First-principles data

surface-hydroxylated anatase TiO2(001) (4.7 OH_t/nm²), surface Ti atom (bonded to 5 O, and to N of the adsorbate; 1.6 Å below the adsorbate-free surface's top heavy atom) beside intact adsorbed NH3, adsorbed at an areal density of 0.78/nm² | HSE06 ΔSCF on r²SCAN+rVV10 geometries (remark: the real surface's full reconstruction is left out; at best metastable, as a reacted form is lower; less sure for a transition metal in a compound) | core-level Ti 2p3/2 binding-energy shift (relative to the substrate's own line): -0.13 eV